First-principles data

Compound; Symmetry; System; Theory; Result
hexagonal CaLa3Te4; P6_3/mmc; -; HSE06 hybrid DFT; bulk modulus B 52 GPa
tetragonal LaMn2GeSi; I4mm; -; SevenNet-0 (machine-learned potential); bulk modulus B 95 GPa
monoclinic TiAg2Cu3Al4; Cm; -; r2SCAN meta-GGA; shortest interatomic contact 2.384 Å
Cu2TiTe3; -; nanosheet; r2SCAN+SOC; workfunction 4.51 eV